monoclinic MgZnO2 [Cm, monoclinic] by HSE06@PBE → theoretical E_g 3.71 eV; vs experiment: Mg0.5Zn0.5O (alloy): band gap 4.5 eV (film, metastable solid solution)
V2GeO2, sheet by RPBE (remark: doubtful) → work function Φ 5.16 eV
LiAg2Sb [Fm-3m] by DFT (PBEsol) → volume 18.3 A^3/atom
MoRe3 [I4/mmm] by DFT (LDA) (remark: doubtful: it includes the strain energy of another functional's geometry) → relative energy E_rel (reference: Pmm2 structure) 1.94 meV atom⁻¹
Mg2SO [P4/mmm] by SevenNet-0 (machine-learned potential) → ΔH_f -1.70 eV atom⁻¹
monoclinic Cd3Bi2S2Cl8 [C2/m, monoclinic] by DFT (LDA) → conduction-band effective mass 0.69 m_e
tetragonal IrNi [P4/mmm, tetragonal] by DFT (PBEsol) → density of states within about 0.2 eV of the Fermi energy 1.214 states/eV per atom, avg. Fermi velocity v_F 3.944 10⁵ m/s, modulus of rigidity (Hill average) 145.5 GPa, polycrystalline Young's modulus (Hill) 377.3 GPa, C11 510.2 GPa, C12 202.1 GPa
hexagonal PdAu3 [P-6m2, hexagonal] by CHGNet 0.3.0 (machine-learned potential) → C44 5.49 GPa, Poisson's ratio ν_H in the Hill approximation 0.470, isotropic aggregate V_P 2.765 km/s, v_t (polycrystal) 0.656 km/s, elastic-constant Debye temperature T_D 86.10 K
SnSb2Te4, nanosheet, in-plane strain: +0.8%, biaxial by DFT (r2SCAN) → ionization potential 5.14 eV
GaB3N3As [Cm], on the lattice of GaB3N3P by PBE+D3(BJ) → average nearest-neighbor distance 1.557 Å, mean distance between the arsenic site and the 3 closest atoms 1.902 Å
monoclinic CaVAsO6 [Cm, monoclinic] by PET-OMat-S (machine-learned potential) → volume 15.4 A^3/atom
cubic Cr6CdGe [Pm-3, cubic] by MACE-MPA-0 (machine-learned potential) (remark: without LO-TO splitting) → highest-frequency Γ mode without LO–TO splitting 242 1/cm